Simulation summary

Pb₂Sn₂ZnTe₅ (No. 156) by SevenNet-l3i5 (machine-learned potential) => ΔH_f -0.35 eV per atom